DFT results

r2SCAN+rVV10 with HSE06 band edges gives Fd-3m La2Zr2O7(110) on I-42d AgAlS2(110) a band offset VBM(film) − VBM(substrate) of -1.23 eV and a band offset CBM(film) − CBM(substrate) of 1.13 eV.

r2SCAN+rVV10 with HSE06 band edges gives trigonal MgCl₂(0001) on a rhombohedral In₆WO₁₂(0001) substrate a band offset VBM(film) − VBM(substrate) of -1.23 eV and a band offset CBM(film) − CBM(substrate) of 2.05 eV.

r2SCAN+rVV10 with HSE06 band edges predicts that Fm-3m KF(100) on Ia-3 Lu2O3(100) has a band offset VBM(film) − VBM(substrate) of -2.71 eV and a band offset CBM(film) − CBM(substrate) of -0.0236 eV.

r2SCAN+rVV10 with HSE06 band edges gives cubic Xe(111) on a rhombohedral RbLaSe₂(0001) substrate a band offset VBM(film) − VBM(substrate) of -5.26 eV and a band offset CBM(film) − CBM(substrate) of -1.16 eV.

r2SCAN+rVV10 with HSE06 band edges predicts that F-43m CdS(110) on P-3m1 BaMg2Sb2(0001) has a band offset VBM(film) − VBM(substrate) of -1.18 eV and a band offset CBM(film) − CBM(substrate) of -0.240 eV.

r2SCAN+rVV10 with HSE06 band edges predicts that cubic KCl(100) on a cubic Mg₂Ge(110) substrate has a band offset VBM(film) − VBM(substrate) of -5.34 eV and a band offset CBM(film) − CBM(substrate) of 0.834 eV.

r2SCAN+rVV10 with HSE06 band edges predicts that P-3m1 MgBr2(0001) on Fd-3m Ge(111) has a band offset VBM(film) − VBM(substrate) of -3.42 eV and a band offset CBM(film) − CBM(substrate) of 1.37 eV.

r2SCAN+rVV10 with HSE06 band edges predicts that R-3m GeSb2Te4(0001) on Fm-3m SrO(100) has a band offset VBM(film) − VBM(substrate) of 0.809 eV and a band offset CBM(film) − CBM(substrate) of -3.74 eV.

r2SCAN+rVV10 with HSE06 band edges gives monoclinic Sc₂Si₂O₇(110) on a thortveitite-type In₂Si₂O₇(110) substrate a band offset VBM(film) − VBM(substrate) of 0.183 eV and a band offset CBM(film) − CBM(substrate) of 1.79 eV.

r2SCAN+rVV10 with HSE06 band edges gives R-3m B6As(10-11) on Fm-3m PbS(110) a band offset VBM(film) − VBM(substrate) of -1.59 eV and a band offset CBM(film) − CBM(substrate) of 1.36 eV.

r2SCAN+rVV10 with HSE06 band edges predicts that Pmc21 AlInN2(010) [wurtzite (10-10)] on P3221 SiO2(10-10) has a band offset VBM(film) − VBM(substrate) of 2.41 eV and a band offset CBM(film) − CBM(substrate) of -2.94 eV.

r2SCAN+rVV10 with HSE06 band edges predicts that X₁-La₂SiO₅(100) on a monoclinic BiVO₄(010) substrate has a band offset VBM(film) − VBM(substrate) of -0.0622 eV and a band offset CBM(film) − CBM(substrate) of 3.04 eV.